Simulation summary

Q: What does r2SCAN give for V3Rh4Pd (Pmma, orthorhombic)?
A: The electrons per atom (filled shells, V 3d) is 3.8, the band centre from the Fermi level (filled shells, V 3d) is -1.99 eV, the electrons per atom (filled shells, Rh 4d) is 8.2, the band centre from the Fermi level (filled shells, Rh 4d) is -3.05 eV, the electrons per atom (filled shells, Pd 4d) is 9.1 and the band centre from the Fermi level (filled shells, Pd 4d) is -3.86 eV.

Q: What does r²SCAN+rVV10 shifted to the HSE06 gap give for TlPb2LaSe4 (P2/m, monoclinic)?
A: The calculated onset above band gap is 0.32 eV, the onset of direct absorption at 10 per μm is 2.28 eV, the direct absorption at 589 nm is 6.4 per μm and the efficiency of an ideal solar cell 0.5 μm thick by direct absorption is 25.5 %.

Q: What does r²SCAN shifted to the HSE06 gap give for orthorhombic perovskite GdGaO3?
A: The onset of direct absorption at 1 per μm is 5.76 eV, the calculated onset above band gap is 0.05 eV, the onset of direct absorption at 10 per μm is 6.11 eV, the direct absorption at 589 nm is 0.00 per μm and the efficiency of an ideal solar cell 0.5 μm thick by direct absorption is 0.0 %.

Task: estimate the r2SCAN result for RbLiBi2Mo4O16 (C2/c, monoclinic).
Answer: nearest neighbours (Mo–O) 1.73 Å, nearest neighbours (Li–O) 2.02 Å, nearest neighbours (Bi–O) 2.27 Å and nearest neighbours (Rb–O) 2.78 Å

Q: What does r²SCAN with spin–orbit coupling give for C14H14N4O3 (P-1)?
A: The r2SCAN gap with the coupling is 1.47 eV.

Q: What does r²SCAN+rVV10 shifted to the HSE06 gap give for SnC2O4 (C2/c, monoclinic)?
A: The refractive index at 589 nm (at 3° from c) is 1.84, the refractive index at 589 nm (along b) is 1.89 and the refractive index at 589 nm (nearly perpendicular to the bc plane) is 1.98.

Q: What does r2SCAN give for FeRh4IrPt2 (P2/m, monoclinic)?
A: The energy of formation is -0.08 eV per atom.

Q: What does r²SCAN shifted to the HSE06 gap give for PrSeF (P4/nmm, tetragonal)?
A: The refractive index at long wavelengths is 2.46, the electronic permittivity is 6.05, the refractive index at 589 nm is 2.66, the birefringence at long wavelengths is 0.201, the birefringence at 589 nm is 0.322 and the onset of direct absorption at 1 per μm is 2.14 eV.

Q: What does r²SCAN+rVV10 give for Cs2RbPa3S8 (P1)?
A: The energy of formation is -1.74 eV per atom.

Task: estimate the r2SCAN result for Sr3In3Al2 (Cmcm).
Answer: resistivity times mean free path along worst axis 87.8 ×10⁻¹⁶ Ω m²

Q: What does r²SCAN+rVV10 shifted to the HSE06 gap give for C11H8Cl4N3ORe (P-1)?
A: The refractive index at long wavelengths is 2.08, the electronic permittivity is 4.31, the refractive index at 589 nm is 2.55, the birefringence at long wavelengths is 0.519, the birefringence at 589 nm is 1.019 and the onset of direct absorption at 1 per μm is 2.03 eV.

Q: What does r2SCAN give for Sr16Ru15O48 (P-1, triclinic) (remark: metallic, and in good metals electrons carry most of the heat)?
A: The bulk over shear modulus is 2.17, the longitudinal sound speed is 6.58 km/s, the transverse sound speed is 3.51 km/s, the mean sound speed is 3.93 km/s, the Debye temperature is 507 K and the minimum lattice thermal conductivity is 1.4 W/(m K).